Formula  Space group  Theory  Result
V4CAs2N  P-3m1  r2SCAN meta-GGA  interband ε2 at 3 eV 15; interband ε2 at 5 eV 12
orthorhombic ZrY3N4  Cmmm, #65  r2SCAN meta-GGA  interband ε2 at 3 eV 3.9; interband ε2 at 5 eV 3.6
SrMg11Au  C2/m  r2SCAN meta-GGA  interband ε2 at 0.5 eV 138; interband ε2 at 0.75 eV 69; interband ε2 at 1 eV 44; interband ε2 at 1.25 eV 34; interband ε2 at 1.5 eV 26; interband ε2 at 2 eV 15
tetragonal V2HfH4  I4_1/a, #88  r2SCAN meta-GGA  interband ε2 at 0.5 eV 68; interband ε2 at 0.75 eV 48; interband ε2 at 1 eV 39; interband ε2 at 1.25 eV 31; interband ε2 at 1.5 eV 27; interband ε2 at 2 eV 26
tetragonal Ga2Rh3Mg  P4/mmm, #123  r2SCAN meta-GGA  interband ε2 at 0.5 eV 17; interband ε2 at 0.75 eV 23; interband ε2 at 1 eV 22; interband ε2 at 1.25 eV 21; interband ε2 at 1.5 eV 22; interband ε2 at 2 eV 17
tetragonal Sn8MgSr2  P4/mmm, #123  r2SCAN meta-GGA  interband ε2 at 0.5 eV 135; interband ε2 at 0.75 eV 87; interband ε2 at 1 eV 58; interband ε2 at 1.25 eV 40; interband ε2 at 1.5 eV 26; interband ε2 at 2 eV 15
Sr2InSn  P21/m  r2SCAN meta-GGA  interband ε2 at 3 eV 11; interband ε2 at 5 eV 5.1
orthorhombic Al2Ca5  Ibam, #72  r2SCAN meta-GGA  interband ε2 at 3 eV 5.2; interband ε2 at 5 eV 3.0
BaZn2Ga2  P4/nmm  r2SCAN meta-GGA  interband ε2 at 0.5 eV 30; interband ε2 at 0.75 eV 21; interband ε2 at 1 eV 23; interband ε2 at 1.25 eV 26; interband ε2 at 1.5 eV 19; interband ε2 at 2 eV 15
BaSr2Ag9  R-3m  r2SCAN meta-GGA  interband ε2 at 0.5 eV 103; interband ε2 at 0.75 eV 70; interband ε2 at 1 eV 37; interband ε2 at 1.25 eV 24; interband ε2 at 1.5 eV 14; interband ε2 at 2 eV 7.1
hexagonal Ni2SbTe2  P6_3/mmc, #194  r2SCAN+rVV10  interband ε2 at 3 eV 12; interband ε2 at 5 eV 8.9
SrZnGaAl2  I4mm  r2SCAN meta-GGA  interband ε2 at 0.5 eV 17; interband ε2 at 0.75 eV 22; interband ε2 at 1 eV 21; interband ε2 at 1.25 eV 16; interband ε2 at 1.5 eV 17; interband ε2 at 2 eV 28
tetragonal RhLa5S4  I4/mmm, #139  r2SCAN+rVV10  interband ε2 at 0.5 eV 54; interband ε2 at 0.75 eV 27; interband ε2 at 1 eV 16; interband ε2 at 1.25 eV 13; interband ε2 at 1.5 eV 7.5; interband ε2 at 2 eV 3.7
orthorhombic RhFe5  Cmmm, #65  r2SCAN meta-GGA  interband ε2 at 3 eV 17; interband ε2 at 5 eV 6.4
hexagonal AlTaTiC  P6_3mc, #186  r2SCAN meta-GGA  interband ε2 at 3 eV 19; interband ε2 at 5 eV 14
La2Ni4GaP3  P-4m2  r2SCAN meta-GGA  interband ε2 at 3 eV 11; interband ε2 at 5 eV 9.7